Calculated properties

silicon(IV) oxide [I4_1/amd] | r²SCAN | total energy with respect to the P41212 structure 205.1 meV per atom